Computed values

## CaY15Pt16P16 in Fmm2, orthorhombic
r2SCAN results
bulk modulus B0: 135 GPa

## Li2Sn in Cmcm, orthorhombic
r2SCAN results
bulk modulus B0: 33 GPa

## V2IrB2 in Pnnm
PBEsol results
bulk modulus B0: 300 GPa

## CuMg2IrO6 in P1, triclinic
r2SCAN results
bulk modulus B0: 153 GPa

## Pt3Sn2Sb4 in Pbca
r2SCAN results
bulk modulus B0: 111 GPa

## Ag3PdF6 in P2_1/c, monoclinic
r2SCAN results
bulk modulus B0: 64 GPa

## K4BaNb5O15 in P4/mmm
r2SCAN results
bulk modulus B0: 185 GPa

## Pb3Bi2Te6 in R-3m, rhombohedral
r²SCAN+rVV10 results
bulk modulus B0: 36 GPa